{"compound": "amorphous SiO2 with 4.1 OH per nm²", "system": "reaction C4H10O3P* + H2 → BuPO3H2 + H* at a full inhibitor layer of butylphosphonic acid (bound by BuPO3H2 + OH* → PC4H10O3* + H2O; 3.4 per nm²), 1.45 nm² cell, gas at 10 Pa", "method": "transition-state theory on ωB97M-V//r2SCAN+rVV10", "remark": "r2SCAN+rVV10 missed its lab check on layers' densities and losses; one patch of a glass that a learned potential made; the loss may only thin the layer; the slab has a lower form", "log10 of the net rate per site in s⁻¹, ignoring competing reactions (150 °C)": -17.5, "log10 of the net rate per site in s⁻¹, ignoring competing reactions (250 °C)": -14.0, "log10 of the net rate per site in s⁻¹, ignoring competing reactions (350 °C)": -11.6, "log10 of the net rate per site in s⁻¹, ignoring competing reactions (450 °C)": -9.9}
{"compound": "a-InGaZnO4 (low density, 5.53 g/cc)", "system": "Zn atom (neighbours O at 1.87, 1.95 and 2.19 Å; H at 1.69 Å; nearest metal Ga at 2.91 Å; 1.69 Å from the defect) at an O vacancy holding one H (charge -1; as H on metal; the missing O was bonded to 1 Ga and 3 Zn; nearest metals Zn at 2.0 Å, Ga at 2.2 Å, Zn at 2.5 Å, Zn at 2.5 Å and Zn at 2.7 Å)", "method": "DFT-r2SCAN", "remark": "not checked against measurements; a learned potential made the glass; it may ionize in a larger cell; metals trap two of the electrons, and in HSE06 such forms are almost never as stable as charge +1; without the cell's charged background, about 0.2 eV higher per unit of positive charge; with the core hole its sign may differ", "initial-state Zn 1s binding-energy shift (relative to its element's mean in the defect-free film) [eV]": 0.83, "initial-state Zn 1s binding-energy shift (relative to the same atom without the defect) [eV]": 0.39}